non-crystalline InGaZnO4 formed by cooling at 3 kelvin per picosecond, 13 O atoms (those within 4 Å of the defect) at interstitial H (charge -1; as H on metal; nearest metals Zn at 1.6 Å, Ga at 2.0 Å, Zn at 2.2 Å, Zn at 2.8 Å and Ga at 2.9 Å)
functional: r2SCAN meta-GGA
remark: not checked against measurements; a learned potential made the glass; usually not the lowest form at this charge; without the cell's charged background, about 0.2 eV higher per unit of positive charge
mean O 1s binding energy shift in the initial-state approximation, relative to the same atoms without the defect: -0.02 eV